First-principles data

Task: estimate the PBEsol result for AgLi3Sr2Ba2As4 (space group Imm2).
Answer: hole mass (harmonic mean over directions) 0.389 m_e, shear modulus (Hill average) 32.23 GPa, Young's modulus (Hill average) 77.64 GPa, highest zone-centre vibration of the computed cell 412.9 cm⁻¹, energy of mixing from Ba4Li3AgAs4 and Sr4Li3AgAs4 in the Imm2 structure 7.856 meV/atom and Poisson's ratio (Hill average) 0.204

Task: estimate the LDA result for SrCaBr4 (space group Cmmm).
Answer: hole mass (harmonic mean over directions) 1.667 m_e

Task: estimate the PBEsol result for AlCuMg2Se4 (space group I-42m).
Answer: hole mass (harmonic mean over directions) 0.597 m_e, shear modulus (Hill average) 19.60 GPa, Young's modulus (Hill average) 52.86 GPa, elastic constant C11 72.90 GPa and elastic constant C12 50.17 GPa

Task: estimate the r2SCAN result for GaFrO2 (space group I-42d).
Answer: hole mass (harmonic mean over directions) 2.463 m_e, shear modulus (Hill average) 32.23 GPa, Young's modulus (Hill average) 84.57 GPa, elastic constant C11 143.5 GPa and elastic constant C12 31.03 GPa

Task: estimate the vdW-DF3-opt2 result for As3PS6 (space group Pm).
Answer: hole mass (harmonic mean over directions) 0.567 m_e

Q: What does PBEsol+D3 give for CaTlO6I (space group P312) (remark: doubtful)?
A: The hole mass (harmonic mean over directions) is 5.001 m_e.

Q: What does r2SCAN give for Be3ZnSeTe3 (space group Pm)?
A: The hole mass (harmonic mean over directions) is 0.300 m_e.

Task: estimate the MGGAC result for Ag3RbSe2 (space group P-3m1).
Answer: hole mass (harmonic mean over directions) 0.612 m_e